compound & symmetry & case & theory & remark & result \\
\hline
monoclinic RuFeIr$_3$ & C2/m & (100) face, 9.7 Å thick film & DFT-PBEsol & - & electronic density of states near the Fermi level (within about 0.2 eV) 1.170 states/eV per atom; spin polarization near the Fermi level -1.18 %; largest on-site spin moment 2.550 μ_B \\
CaYPd4Al2 & P-6m2 & (11-20) surface, 8.6 Å film & DFT-HSE06 & - & electronic density of states near the Fermi level (within about 0.2 eV) 0.414 states/eV per atom \\
trigonal MgHgZn$_4$Te$_6$ & P3m1 & - & BEEF-vdW & - & formation enthalpy -0.45 eV atom⁻¹ \\
tetragonal MgSc$_2$Au$_2$ & P4/mbm & (100) face, 19.1 Å thick film & r²SCAN+D3(BJ) & doubtful: the cells may differ in a second way, such as a distortion that only some of them made, so their differences needn't come from the stated change & electronic density of states near the Fermi level (within about 0.2 eV) 0.679 states/eV per atom \\
hexagonal HfZrSn & P-62m & - & TM & doubtful: it includes the strain energy of another functional's geometry & formation enthalpy -0.56 eV atom⁻¹ \\
trigonal BaYPt$_2$P$_2$ & P-3m1 & (11-20) face, 10.3 Å thick film & DFT-HSE06 & - & WF 3.59 eV \\
cubic ordered Zn$_{0.25}$Cd$_{0.75}$Se & P-43m & neutral Se-site vacancy, cell size N$_{atoms}$ = 32 & DFT-r2SCAN & - & theoretical maximum gap around the Fermi energy 1.816 eV; theoretical energy gap between occupied and unoccupied states 1.816 eV \\
monoclinic CdClI & P2$_1$/m & free-standing 2D crystal, 2-layer & PBEsol+D3 & - & ionization potential (IP) 6.41 eV \\
orthorhombic Zr$_2$PtSi$_2$Ge & Pmn2$_1$ & (100) face, 6.0 Å thick film & HSEsol & - & WF 4.24 eV \\
Mg3Pt4Zn & C2/m & Pb substituting for Mg (next to 8 Pt and 4 Zn), 1 in 12 & PET-MAD-S 1.6 (machine-learned potential) & - & substitution energy 2.53 eV \\
SrCaTi2O6 & I-42m & (100) surface, 5.4 Å film & DFT-PBEsol & - & electron affinity 2.39 eV \\
monoclinic Sb$_4$AsPTeS$_3$ & Cm & - & DFT (LDA) & doubtful: it includes the strain energy of another functional's geometry & formation enthalpy -0.17 eV atom⁻¹ \\
tetragonal Ta$_2$WB$_2$ & P4/mbm & (100) face, 18.2 Å thick film & AM05 & - & electronic density of states near the Fermi level (within about 0.2 eV) 0.383 states/eV per atom \\
triclinic Au$_3$Ge$_2$ & P-1 & - & DFT-PBEsol & - & formation enthalpy 0.04 eV atom⁻¹ \\
hexagonal Ru$_2$IrCo & P-6m2 & (11-20) face, 5.3 Å thick film & HSEsol & - & electronic density of states near the Fermi level (within about 0.2 eV) 0.508 states/eV per atom; spin polarization near the Fermi level -5.23 %; largest on-site spin moment 2.264 μ_B \\
rhombohedral Bi$_2$AsSe & R-3m & - & HISS & - & electronic density of states near the Fermi level (within about 0.2 eV) 0.470 states/eV per atom; mean magnitude of the group velocity on the Fermi surface 9.811 10⁵ m/s \\